DFT results

Compound	Space group	Case	Theory	Remark	Result
tetragonal Ag$_{3}$CuAl$_{4}$Si$_{4}$S$_{16}$	P-4, no. 81	(110) facet, slab: large	the study of adsorption in HSE06 (starting from r2SCAN's structures)	on one of two sides that nearly tie	CO adsorption energy (HSE06) -0.59 eV
Nb3I7	Cmce	(010) surface, slab: large	the study of adsorption in HSE06 (starting from r2SCAN+rVV10's structures)	-	CO adsorption energy (HSE06) -0.55 eV
tetragonal AgScHfSe$_{4}$	P4$_{1}$22, no. 91	(110) facet, slab: large	the study of adsorption in HSE06 (starting from r2SCAN's structures)	-	CO adsorption energy (HSE06) -0.65 eV
monoclinic Nb$_{6}$I$_{13}$F	Cc, no. 9	(010) facet	the study of adsorption in HSE06 (starting from r2SCAN+rVV10's structures)	-	CO adsorption energy (HSE06) -0.65 eV
ZnAlAsSe	R3m	(11-20) surface, slab: large	the study of adsorption in HSE06 (starting from r2SCAN's structures)	-	CO adsorption energy (HSE06) -0.47 eV
monoclinic zinc molybdate (ZnMoO$_{4}$)	P2/c, no. 13	(010) facet, slab: large	the study of adsorption in HSE06 (starting from r2SCAN+rVV10's structures)	-	CO adsorption energy (HSE06) -0.18 eV
rhombohedral AgCuReCl$_{6}$	R-3, no. 148	(0001) facet	the study of adsorption in HSE06 (starting from r2SCAN+rVV10's structures)	-	CO adsorption energy (HSE06) -0.51 eV
monoclinic Na$_{4}$CuSc$_{2}$In$_{3}$ZrS$_{12}$	P2$_{1}$/m, no. 11	(001) facet	the study of adsorption in HSE06 (starting from r2SCAN+rVV10's structures)	-	CO adsorption energy (HSE06) -0.76 eV
Cu2WO4	C2	(100) surface	the study of adsorption in HSE06 (starting from r2SCAN's structures)	-	CO adsorption energy (HSE06) -1.13 eV; H$_{2}$O adsorption energy (HSE06) -0.51 eV; HSE06 adsorption energy difference (CO minus H$_{2}$O) -0.62 eV
orthorhombic scandium(III) telluride (Sc$_{2}$Te$_{3}$)	Fddd, no. 70	(001) facet	the study of adsorption in HSE06 (starting from r2SCAN's structures)	-	CO adsorption energy (HSE06) -0.55 eV
Cu2BeSiSe2S2	C2	(30-1) surface, slab: large	the study of adsorption in HSE06 (starting from r2SCAN's structures)	-	CO adsorption energy (HSE06) -0.57 eV
orthorhombic scandium sesquisulfide (Sc$_{2}$S$_{3}$)	Fddd, no. 70	(100) facet	the study of adsorption in HSE06 (starting from r2SCAN's structures)	-	CO adsorption energy (HSE06) -0.44 eV
monoclinic Ga$_{7}$Se$_{10}$	C2, no. 5	(001) facet	the study of adsorption in HSE06 (starting from r2SCAN+rVV10's structures)	-	CO adsorption energy (HSE06) -0.05 eV
tetragonal ZnBeTe$_{2}$	I-42d, no. 122	(102) facet, slab: large	the study of adsorption in HSE06 (starting from r2SCAN's structures)	-	CO adsorption energy (HSE06) -0.68 eV
orthorhombic PbTcO$_{3}$	Imma, no. 74	(100) facet	the study of adsorption in HSE06 (starting from r2SCAN's structures)	-	CO adsorption energy (HSE06) -0.49 eV; H$_{2}$O adsorption energy (HSE06) -0.40 eV; HSE06 adsorption energy difference (CO minus H$_{2}$O) -0.09 eV
trigonal Ag$_{2}$MnTeO$_{6}$	P-31c, no. 163	(0001) facet, slab: large	the study of adsorption in HSE06 (starting from r2SCAN's structures)	-	CO adsorption energy (HSE06) -0.73 eV